When Br diffusing interstitially in hexagonal WC (tungsten monocarbide) (P6̄m2) (Br on the C site with that C atom displaced, fastest direction, in the (001) plane, 1 bar each of HBr and H₂, dilute limit, no compound formation) is calculated with PBEsol + harmonic transition-state theory on rescaled r2SCAN geometries and vibrations (remark: not checked against measurements; the small cell strains the interstitial, raising its energy; the small cell strains the saddle, raising its energy; one saddle of the network is mostly a move of host atoms, with an assumed prefactor; a lower path may have been missed), the log₁₀ of the permeability Φ (atoms m⁻¹ s⁻¹) at 100 °C is -210.6, the log₁₀ of the permeability Φ (atoms m⁻¹ s⁻¹) at 400 °C is -109.3 and the log₁₀ of the permeability Φ (atoms m⁻¹ s⁻¹) at 800 °C is -62.3.

We ran RPBE//rev-vdW-DF2 on the AlH(CH₃) adsorbate on the Al₃Sc(111) slab with mixed Al–Sc termination and a pre-existing Cl adlayer of 8.6 atoms/nm² (periodic surface cell of 1.16 square nanometres) (remark: the same calculation in rev-vdW-DF2 missed its lab check on clean surfaces; an adsorbed state may be short-lived; it binds differently on the clean surface) and found that its E_ads − E_ads(clean surface), positive if weaker is 0.30 eV.

When O₃ on α-cristobalite SiO₂(101) with 4.9 OCH₃/nm² (intact molecule, surface coverage 0.61 nm^-2) is calculated with r2SCAN+rVV10 (remark: at best metastable, as a reacted form is lower in r2SCAN+rVV10), the deformation energy of the substrate is 0.07 eV, the ΔE_def of the adsorbate is 0.00 eV, the interaction energy (E_int) of the distorted fragments, adsorbate and surface is -0.34 eV, the nonlocal correlation contribution to the adsorption energy (dispersion) is -0.19 eV, the ΔZPE_ads is 0.04 eV and the ω_max of the adsorbate (harmonic) is 1204 cm⁻¹.

We ran DD-PBE0 on HSE06 geometries on an Al–Al defect pair (AlGe–AlGe) in alpha-quartz germanium oxide (charge -1, spin 1/2, about C1 symmetry, nucleus: Ge with 4 O at 1.70 to 1.75 Å, 3.66 Å from the atom with the most spin) (remark: the isotropic part lacks core polarization) and found that its isotropic ⁷³Ge hyperfine constant is 0.79 MHz and its b(⁷³Ge) (hyperfine tensor with A∥ = a + 2b) is -0.07 MHz.

We ran optB88-vdW//rev-vdW-DF2 on MoO₂Cl₂* → MoO₂Cl* + Cl* on tetragonal MoSi₂(112), Si-terminated, 6.5 CH₃ nm⁻² precoverage (periodic surface cell of 1.24 square nanometres) (remark: the same calculation in rev-vdW-DF2 missed its lab check on clean surfaces' barriers; the surface itself rearranges; the layer rearranges into a higher form than its reference, and a lower one may exist; it may split as it lands; the layer has a lower arrangement that the search missed; may include a further rebuilding of the surface) and found that its Ea from the adsorbed reactant is 0.15 eV.

When an O atom (neighbours Zn at 2.00 Å (which has 4 O), In at 2.11 Å (5 O), In at 2.19 Å (6 O), In at 2.41 Å (5 O); 3.24 Å from the defect) at an O vacancy (charge 0; the missing O was bonded to 3 In; nearest metals In at 1.7 Å, In at 1.8 Å, In at 2.1 Å, In at 3.5 Å and In at 3.8 Å) in amorphous In-Zn-O with In:Zn = 5:1 (broadening width 1 eV, energies corrected to reproduce the experimental peak in ZnO) is calculated with r2SCAN with half a core hole (remark: not checked against measurements; a learned potential made the glass; it may ionize in a larger cell), the X-ray absorption cross-section σ at O K-edge peak 1 of 4 is 0.98 Mb, the O K-edge XAS intensity at the top of peak 2 of 4 (as a cross section) is 0.85 Mb, the oxygen K-edge X-ray absorption cross section at peak 3 of 4 is 0.78 Mb and the cross section at the 4th of 4 maxima in the O K-edge XANES is 0.45 Mb.

When an In atom (with a share of the trapped electrons; neighbours O at 2.07, 2.10, 2.17 and 2.27 Å; nearest metal In at 2.78 Å; 2.5 Å from the defect) at interstitial H (charge -1; as a hydroxyl; nearest metals In at 2.5 Å, In at 2.6 Å, In at 2.7 Å, In at 2.9 Å and In at 3.0 Å) in amorphous In₂O₃ is calculated with HSE06 on r2SCAN geometries (remark: such values missed their lab check, which had only other elements; a learned potential made the glass; it may ionize in a larger cell; metals trap two of the electrons, and in HSE06 such forms are almost never as stable as charge +1), the quadrupole coupling constant C_Q of ¹¹⁵In is 145 MHz and the η (EFG) is 0.73.

We ran transition-state theory with Eckart tunneling on r2SCAN-D4//ωB97X-D3(BJ) on the abstraction Ta(CH₃)₃Cl₂(g) + Br(g) → Ta(CH₂)(CH₃)₂Cl₂(g) + HBr(g) (remark: not checked against measurements) and found that its log10 k_HPL at 100 °C (k in cm³/molecule/s) is -13.3, its log10 k_HPL at 200 °C (k in cm³/molecule/s) is -12.8, its log10 k_HPL at 300 °C (k in cm³/molecule/s) is -12.4 and its log10 k_HPL at 400 °C (k in cm³/molecule/s) is -12.2.

We ran B3LYP-D4/C-PCM on the second transition state in the aqueous cleavage of the Si-O bond of Si(OSiH3)2(O⁻)-OSiH3 (a cluster model of SiO2 in an alkali) by HF2⁻ (3 further explicit waters, etchant at 1 mol/L, associative path; at this point: Si-O breaks) (remark: continuum solvation is poor at so high a charge) and found that its Si–O distance to the leaving group is 2.419 Å and its magnitude of the imaginary wavenumber is 161 cm⁻¹.

We ran rev-vdW-DF2 on the band of the Si-N stretch of NH2 bonded to Si (mixed with the rock of CH3 bonded to Si; one mode per cell) at the reacting site after the step N-H* + SiMe3Cl → N-SiMe3* + HCl on β-Si₃N₄(0001) with surface densities of 6.0 nm⁻² for NH₂ and 6.0 nm⁻² for NH (slab model with a cell area of 1.5 nm²) (remark: not checked against measurements; the product may have lower forms) and found that its per-cell infrared absorption intensity for light polarized normal to the surface is 0.9 km/mol.

We ran harmonic transition-state theory on optB88-vdW//rev-vdW-DF2 on the reaction Al(CH3)3* → Al(CH3)2* + CH3* on Al-terminated θ-CuAl2(001) precovered with 3.8 (Cp) per nm² (periodic surface cell of 1.83 square nanometres) (remark: the same calculation in rev-vdW-DF2 missed its lab check on clean surfaces' barriers; the surface itself rearranges; the barrier may be far too high, as the path may not begin at the reactant's lowest pose; the layer rearranges into a higher form than its reference, and a lower one may exist; the search may have missed a lower arrangement of the layer) and found that its log10 of the forward rate coefficient in s⁻¹ at 200 °C is -6.3, its log10 of the forward rate coefficient in s⁻¹ at 300 °C is -3.2 and its log10 of the forward rate coefficient in s⁻¹ at 400 °C is -1.0.

When Ir(EtCp)(CO)2 adsorbed on Ir(111) precovered with 1.9 (EtCp) per nm² (periodic surface cell of 1.61 square nanometres) is calculated with optB88-vdW//rev-vdW-DF2 (remark: the same calculation in rev-vdW-DF2 missed its lab check on clean surfaces; an adsorbate's ring lies on the surface, and has nearly left its metal), the adsorbate binding energy (negative = attractive) is -2.99 eV and the E_ads − E_ads(clean surface), positive if weaker is 0.59 eV.